crystal & space group & functional & calculated smallest direct gap [eV] \\
\hline
Al2HfO5 & C2/c & PBE0+SOC & 6.757 \\